Computed values

InSb (indium antimonide), hafnium incorporated on the indium sublattice
functional: DD-RSH-CAM
dNN(Hf–Sb) at q = +1: 2.82 angstrom
off-center displacement of Hf (charge state +1): 0.11 angstrom